First-principles data

We ran PBE on ordered Ge₀.₅Si₀.₅O₂ (C2) (under uniaxial strain of +1.2% in the [100] direction) and found that its CBM effective mass is 0.65 m_e.

We ran PBEsol on MgZnHgTe3 (Imm2) (-2% biaxial strain in the (001) plane) and found that its CBM effective mass is 0.07 m_e.

When Pb2ZrTiO6 (Amm2) is calculated with PBE (remark: doubtful), the CBM effective mass is 0.34 m_e.

We ran r2SCAN on Cu₄In₃AlO₈ (P2/m) (external pressure of 4 GPa) and found that its CBM effective mass is 0.52 m_e.